Compound	System	Method	Remark	⁶⁹Ga isotropic hyperfine coupling [MHz]	b(⁶⁹Ga) (axial hf term, A∥ = a + 2b) [MHz]
gallium nitride (GaN)	Ti interstitial, charge +3, spin 1/2, about Cs symmetry, nucleus: Ga with 4 N at 1.91 to 2.01 Å, 2.81 Å from the atom with the most spin	r²SCAN on HSE06 geometries	the isotropic part lacks core polarization; in a test radical the isotropic part was over 25% off the all-electron value	39.0	1.47